compound	symmetry	system	theory	remark	result
ordered Mg0.875Zn0.125O	Cm	neutral interstitial O (O(i)), supercell of 32 atoms	B1WC	-	calculated largest energy gap near the Fermi level 4.187 eV; calculated gap between the highest occupied and lowest unoccupied levels 4.187 eV
Sc5Pd4Zn	P4/mmm	(110) surface plane, thickness t = 9.2 Å	PBEsol	-	electron work function 3.65 eV
Zr4BTe4	C2/m	(010) surface, 7.5 Å film	HSEsol	doubtful: it includes the strain energy of another functional's geometry	E_surf 1.26 J/m^2
Zr4RhCu3	R-3m	Au on the Rh site (Au(Rh)), 1 out of 4	r2SCAN	-	average DOS within approximately ±0.4 eV of the Fermi level 0.888 states/eV per atom
CoCuSn2	P-6m2	(11-20) surface plane, thickness t = 6.0 Å	HSE12s	-	average DOS within approximately ±0.2 eV of the Fermi level 0.425 states/eV per atom; spin polarization near E_F 11.37 %; largest local magnetic moment (spin contribution) 1.986 μ_B
Au2Bi3	P63/mmc	Ag on the Au site (Ag(Au)), 1 out of 12	HSE06	-	average DOS within approximately ±0.4 eV of the Fermi level 0.333 states/eV per atom
HfTi2Mn8Zn	P3m1	-	PBEsol	-	compression modulus 229 GPa
YSc3In2N6	P2/m	-	DD-r²SCANH	-	calculated largest energy gap near the Fermi level 1.869 eV; calculated gap between the highest occupied and lowest unoccupied levels 1.869 eV
Zr2AlN	R-3m	(11-20) surface plane, thickness t = 9.6 Å	PET-OMAD-S (machine-learned potential)	-	E_surf 2.00 J/m^2
MgZrRuRh	P4mm	neutral Ru antisite on the Mg site (Ru(Mg)), 32-atom cell, chemical potentials of the pure elements	HSE06	doubtful: it includes the strain energy of another functional's geometry	E_f 2.02 eV
ordered CoGa0.2Al0.8	P4/mmm	-	HSE06	-	calculated VBM–CBM gap 0.00 eV
Pt2AgZn2	P4/mbm	(101) surface, 10.5 Å film	HSEsol	-	average DOS within approximately ±0.2 eV of the Fermi level 0.249 states/eV per atom
ilmenite magnesium titanate	-	Sr on the Mg site (Sr(Mg)), 1 out of 14	mBEEF	doubtful: it includes the strain energy of another functional's geometry	substitution energy E_sub 0.90 eV
ordered CuIn0.5Al0.5Se2	I-42m	(100) surface plane, thickness t = 11.3 Å	r2SCAN	doubtful: it includes the strain energy of another functional's geometry	E_surf 0.75 J/m^2
Na2PbMnBr6	R3	neutral Na vacancy (V(Na)) (site 2 of 2), supercell of 30 atoms	r²SCAN+rVV10	-	cell spin magnetic moment 14 μ_B; largest local magnetic moment (spin contribution) 4.593 μ_B
InBi2Te4	R-3m	-	rVV10	-	lowest ω_opt(Γ) (< 0 if imaginary) 30.01 1/cm